DFT results

## cubic scandium oxide in No. 206, potassium substituting for scandium (K_Sc), Wyckoff 8a site, 6-fold coordinated by O, mean neighbour distance 2.12 Å
DD-RSH-CAM results
closest potassium–oxygen distance, charge state -1: 2.45 Å
potassium displacement from the lattice site in the -1 charge state: 0.03 Å
closest potassium–oxygen distance, charge state -2: 2.46 Å
potassium displacement from the lattice site in the -2 charge state: 0.00 Å

## ordered Hf0.5Zr0.5O2 in No. 4, potassium substituting for hafnium (K_Hf), atomically ordered alloy
HSE06 hybrid DFT results
closest potassium–oxygen distance, charge state +2: 2.44 Å
potassium displacement from the lattice site in the +2 charge state: 0.41 Å
closest potassium–oxygen distance, charge state +1: 2.39 Å
potassium displacement from the lattice site in the +1 charge state: 0.43 Å
closest potassium–oxygen distance, charge state -1: 2.39 Å
potassium displacement from the lattice site in the -1 charge state: 0.39 Å

## YAG (Y3Al5O12) in Ia-3d, K on Y's site
HSE06 hybrid DFT results
closest potassium–oxygen distance, charge state +1: 2.44 Å
potassium displacement from the lattice site in the +1 charge state: 0.05 Å
closest potassium–oxygen distance, charge state 0: 2.46 Å
potassium displacement from the lattice site in the 0 charge state: 0.01 Å
closest potassium–oxygen distance, charge state -1: 2.47 Å
potassium displacement from the lattice site in the -1 charge state: 0.02 Å